Simulation summary

Calculations on MoSi2(110)/Si(111) interface with Pt substituted for Mo (2D concentration of 1.95×10¹⁴ atoms per cm²) with r²SCAN (remark: another sort of site lies lower; a nearly equal site gives another shift; the contact is strongly strained; a lone dopant may differ; an idealized interface; this method failed its lab check) yield an energy with respect to the main interfacial site when replacing Si in the silicon interior of 0.93 eV, a relative energy when substituting for Si in the first MoSi2 atomic layer (main interface site = 0) of -0.52 eV, a ΔE (substituting for Mo in MoSi2 atomic layer 2, relative to the main interface site) of 0.00 eV and an energy at the Mo site in bulk MoSi2 relative to the main interface site of 1.72 eV. Calculations on Te in place of Ge or Si at the interface of NiSi0.5Ge0.5(010) on Si0.5Ge0.5(001) (1.62×10¹⁴ per cm²) with HSE06 (remark: a nearly equal site gives another shift; a lone dopant may differ; an idealized interface; the same calculation in r2SCAN failed its lab check) yield an energy at the Si site in bulk Si0.5Ge0.5 relative to the main interface site of 1.18 eV, an energy on the Ge site in the third Si0.5Ge0.5 atomic layer relative to the main interface site of 0.49 eV, a ΔE (substituting for Si in Si0.5Ge0.5 atomic layer 2, relative to the main interface site) of 0.03 eV, a relative energy when substituting for Ge in the first Si0.5Ge0.5 atomic layer (main interface site = 0) of 0.00 eV and an energy at the Ge site in bulk NiSi0.5Ge0.5 relative to the main interface site of 0.56 eV. Calculations on F as an interstitial at the interface of TiN(001) on Si(001) (1.35×10¹⁴ per cm²) with r²SCAN (remark: the contact is strongly strained; an idealized interface; this method failed its lab check) yield an energy of an interstitial in bulk Si relative to the main interface site of 2.57 eV, a relative energy of the interface interstitial (main interface site as zero) of 0.00 eV and an energy difference, bulk interstitial in TiN minus principal interface site of 5.52 eV. Calculations on beta-phase Ga2O3(100) contacted by Pt(110), with hydrogen in an interstitial site at the interface (2D concentration of 1.89×10¹⁴ atoms per cm²) with r²SCAN (remark: the contact is strongly strained; a lone dopant may differ; an idealized interface; this method failed its lab check on Si and Ge) yield an interstitial impurity energy in bulk β-Ga2O3 relative to the main interface site of 1.40 eV, a relative energy of the interface interstitial (main interface site as zero) of 0.00 eV, an energy of an interstitial in bulk Pt relative to the main interface site of 0.96 eV and an energy with respect to the main interfacial site when replacing Pt in the platinum interior of 0.90 eV.